Computed values

Within PBEsol, Na2TlInBr4 (sodium thallium indium bromide) in Imma (remark: doubtful) is found to have a hole mass (harmonic mean over directions) of 1.755 m_e.
Within PBEsol, TiFe3Ga2 intermetallic in P4/mmm is found to have a density of states within about 0.2 eV of the Fermi level of 0.850 states/eV per atom, a spin polarisation near the Fermi level of -54.91 % and a largest spin moment on one atom of 1.220 μB.
Within HSE06, F5 Ge1 K2 Na1 O1 in I4mm (+2.25% (110) biaxial strain) is found to have a lattice constant a of 5.856 Å, a lattice constant c of 8.622 Å, a density of 3.200 g/cm³, a mean distance to the nearest neighbour of 2.088 Å, a shortest distance from K to its first shell of neighbours of 2.924 Å and a longest distance from K to its first shell of neighbours of 3.067 Å.
BaCaMn4As4 in Pm was studied in r²SCAN (remark: not the ground state), where its density of states within about 0.2 eV of the Fermi level equals 0.344 states/eV per atom, its spin polarisation near the Fermi level equals 54.77 % and its largest spin moment on one atom equals 4.256 μB.
Within r²SCAN, Fe4PtNi intermetallic in Cmmm is found to have a net magnetic moment of 2.05 μB per atom.
CaRuAs (calcium ruthenium arsenide) in P4/nmm was studied in r2SCAN+D3(BJ) (remark: without LO-TO splitting), where its highest zone-center phonon frequency equals 250 cm⁻¹.
Fe3GaAl2 intermetallic in P4/mmm was studied in LDA, where its shear modulus (Hill average) equals 113.0 GPa, its Young's modulus (Hill average) equals 286.9 GPa, its elastic constant C11 equals 299.5 GPa, its elastic constant C12 equals 160.1 GPa, its elastic constant C13 equals 162.0 GPa and its elastic constant C33 equals 298.9 GPa.
Within r²SCAN, In2Te (indium telluride) in P63/mmc is found to have a density of 6.170 g/cm³, a mean distance to the nearest neighbour of 3.167 Å, a lattice constant a of 4.455 Å, a lattice constant c of 11.19 Å and a mean distance from the Te site to its 6 nearest neighbours of 3.167 Å. Measurements on In2Te (phase not stated) find a density of 6.47 g/cm³.
B2 RhAl in Pm-3m (+2% biaxial strain in the (110) plane) was studied in AM05, where its density of states within about 0.2 eV of the Fermi level equals 0.335 states/eV per atom and its mean Fermi velocity equals 5.027 10⁵ m/s.
rock-salt NaCl in Fm-3m (+0.75% (110) biaxial strain) was studied in PET-OMAD-S (machine-learned potential), where its energy relative to the unstrained cell equals 0.378 meV/atom and its mean in-plane stress, positive in tension equals 0.363 GPa.
Within mBEEF, Ta2MnRu3 intermetallic in P4/mmm is found to have a net magnetic moment of 0.75 μB per atom.
Within r²SCAN, Y3Rh2ZnIn3 intermetallic in P-62m is found to have a volume of 21.4 Å³ per atom.
C2 Cu1 N2 Se2 in C2/m (at a pressure of 2 GPa) was studied in HSE06+D3(BJ) (remark: doubtful), where its net magnetic moment equals 0.14 μB per atom.
Hg2 S3 Se3 Zn4 in P3m1 was studied in HSE06, where its calculated smallest direct gap equals 1.518 eV and its hole mass (harmonic mean over directions) equals 0.348 m_e.
Within PBEsol+U+SOC, C10H24Cu2N4O8 in P-1 (remark: not the ground state) is found to have a largest spin moment on one atom of 0.664 μB and a largest orbital moment on one atom, in size of 0.076 μB.
MnAu6Ag2 intermetallic in C2/m ((100)-plane biaxial strain: +2.4%, cell clamped out of plane) was studied in HSE06, where its density of states within about 0.2 eV of the Fermi level equals 0.244 states/eV per atom, its spin polarisation near the Fermi level equals 5.33 % and its largest spin moment on one atom equals 4.623 μB.